formula, space group, theory, ΔE_f [eV/atom]
Hf4Nb3C6, R-3m, SOGGA11, -0.72